First-principles data

formula	symmetry	system	theory	result
orthorhombic magnesium molybdate	#63	neutral Mg vacancy, simulation box of 36 atoms	DFT (PBEsol)	total spin magnetic moment of the cell 1.999 Bohr magnetons; largest local spin magnetic moment μ$_{spin}$ 0.292 Bohr magnetons
Mg4Cd6SeS3Te6	C2	-	DFT (r2SCAN)	conduction-band effective mass 0.18 m₀
elpasolite CuF$_{6}$NaRb$_{2}$	-	-	DFT (r2SCAN)	largest local spin magnetic moment μ$_{spin}$ 1.156 Bohr magnetons
(100) orthorhombic Ba$_{2}$In surface	#62	thickness t = 7.8 Å	DFT (r2SCAN)	work function Φ 2.2 eV